First-principles data

Ti2ScN2 [No. 166] / r2SCAN / density 4.68 g/cm³ / energy above competing phases 48 meV/atom / cohesive energy 6.29 eV/atom / states at Fermi level 0.55 per eV per atom
Cu29Be3Ge4 [C2/m] / r2SCAN / density 8.65 g/cm³ / energy above competing phases 13 meV/atom / cohesive energy 3.89 eV/atom / states at Fermi level 0.26 per eV per atom
ReBiO4 [No. 63], (1 1 0) surface plane / r2SCAN / adsorption energy of whole H2 in r2SCAN -0.23 eV
Mo3As4 [No. 176] / r2SCAN+rVV10 / bulk modulus 103 GPa
Ta3Tl2HS6 [No. 193] / r2SCAN / density 7.78 g/cm³ / energy above competing phases 6 meV/atom / cohesive energy 5.02 eV/atom / states at Fermi level 0.21 per eV per atom
ZnAlAsS [Pca21] / r2SCAN / net moment 0.0 μB/atom
CdMg4S5 [No. 194] / r2SCAN+rVV10 / shear modulus 42 GPa / Young's modulus 107 GPa
Ni4GeP [No. 62], (1 1 1) surface plane, non-spin-polarized / r2SCAN / work function 4.9 eV